Simulation summary

crystal & space group & case & functional & result \\
\hline
cubic ScIr$_{2}$In & Fm-3m & Mg$_{\mathrm{In}}$, 1-in-8 replacement & DFT (r2SCAN) & density of states within about 0.4 eV of the Fermi level 0.154 states/eV per atom \\
triclinic SrLaGa$_{2}$ & P-1 & - & vdW-DF-cx & density of states within about 0.4 eV of the Fermi level 0.864 states/eV per atom \\
orthorhombic pentatantalum trisilicide & Fmmm & Cu$_{\mathrm{Si}}$ (10-fold site), 1-in-12 replacement & DFT (r2SCAN) & density of states within about 0.4 eV of the Fermi level 0.282 states/eV per atom \\
orthorhombic Sr$_{2}$ZnSb$_{2}$ & Ibam & - & DFT-PBEsol & density of states within about 0.4 eV of the Fermi level 0.115 states/eV per atom \\
tetragonal Sr$_{2}$Au$_{3}$Sn$_{4}$Ge & P-4m2 & - & DFT (r2SCAN) & density of states within about 0.4 eV of the Fermi level 0.324 states/eV per atom \\
Fe7Co5Ni2 & P4/mmm & Al substituting for Co (site 2 of 3), 10% Al & r2SCAN+rVV10 & density of states within about 0.4 eV of the Fermi level 0.687 states/eV per atom; spin polarisation near the Fermi level -60.30 %; net spin moment of the cell 61.19 μB; largest spin moment on one atom 3.188 μB \\
hexagonal Hf$_{3}$Pd$_{3}$BiSb$_{2}$ & P-62m & - & LAK & density of states within about 0.4 eV of the Fermi level 0.582 states/eV per atom \\
orthorhombic CaTi$_{2}$In$_{2}$Ga$_{2}$ & Imm2 & - & DFT (LDA) & density of states within about 0.4 eV of the Fermi level 0.745 states/eV per atom; energy of mixing from CaTi2Ga4 and CaTi2In4 in the I4/mmm structure 31.80 meV/atom \\
AgCuNiSn & Ama2 & Au substituting for Cu, 1 in 8 & DFT (r2SCAN) & density of states within about 0.4 eV of the Fermi level 0.415 states/eV per atom \\
VMoGe4 & Cmmm & - & DFT (LDA) & density of states within about 0.4 eV of the Fermi level 0.402 states/eV per atom \\
monoclinic Sr$_{2}$AgB$_{2}$S$_{6}$ & C2/m & - & DFT (r2SCAN) & density of states within about 0.4 eV of the Fermi level 0.125 states/eV per atom \\
trigonal HfTaSnS$_{6}$ & P3m1 & Vac$_{\mathrm{Ta}}$ (q = 0), 36-atom host supercell & rVV10 & density of states within about 0.4 eV of the Fermi level 0.221 states/eV per atom \\
cubic MgScRhPt & F-43m & Vac$_{\mathrm{Pt}}$ (q = 0), 32-atom host supercell & r2SCAN+SOC & density of states within about 0.4 eV of the Fermi level 0.412 states/eV per atom \\
tetragonal ScRuGa$_{5}$ & P4/mmm & Ta$_{\mathrm{Sc}}$, 1-in-4 replacement & DFT-PBEsol & density of states within about 0.4 eV of the Fermi level 0.370 states/eV per atom \\
monoclinic FeMn$_{2}$S$_{4}$ & Cm & Ge$_{\mathrm{Mn}}$ (6-fold site), 1-in-8 replacement & DFT-PBEsol & density of states within about 0.4 eV of the Fermi level 0.654 states/eV per atom; spin polarisation near the Fermi level -15.96 %; net spin moment of the cell 3.091 μB; largest spin moment on one atom 3.431 μB \\
cubic MgYScAl & F-43m & Ca$_{\mathrm{Y}}$, 1-in-8 replacement & hybrid DFT (HSE06) & density of states within about 0.4 eV of the Fermi level 0.480 states/eV per atom \\